unsupported 6-cation-layer Hf0.5Zr0.5O2 (100) slab cleaved from the monoclinic P21/c phase, Hf and Zr alternating plane by plane, 2 surface O swapped one-for-one for NH on each side of a cell of area 27 Å² by HSE06 on r2SCAN+rVV10 geometries (remark: not checked against measurements; sensitive to the arrangement of H; the k-mesh can miss a band edge) => electron affinity (from the bulk band edge, mean of both faces) 1.46 eV
unsupported (011) nanosheet comprising 8 cationic layers of orthorhombic Pca21-HfO2, clean slab at +1.5% equibiaxial strain, polar axis along [001] by one-shot HSE06 on r2SCAN+rVV10 orbitals and geometries (remark: not checked against measurements; it may have no barrier to the lower form; only metastable; the k-mesh can miss a band edge) => electron affinity (from the bulk band edge, polarization's positive face) -0.02 eV, electron affinity (from the bulk band edge, polarization's negative face) 1.70 eV
unsupported (001) nanosheet comprising 4 cationic layers of orthorhombic Pca21-ZrO2, c as the polar axis, uptake of 2 H2O per surface plus transfer of 1 H⁺ from the positive to the negative surface, cell area 27 Å² by HSE06 on r2SCAN+rVV10 geometries (remark: not checked against measurements; sensitive to the arrangement of H; the k-mesh can miss a band edge) => electron affinity (from the bulk band edge, polarization's positive face) 1.36 eV, electron affinity (from the bulk band edge, polarization's negative face) 0.89 eV
suspended 4-cation-layer-thick TiO2 membrane cut parallel to the (110) plane of anatase (I41/amd), clean surface by one-shot HSE06 on r2SCAN+rVV10 orbitals and geometries (remark: not checked against measurements; one-shot gaps come out too wide in this compound; the k-mesh can miss a band edge) => electron affinity (mean of both faces) 3.35 eV, calculated band gap (counting any surface states) 4.9 eV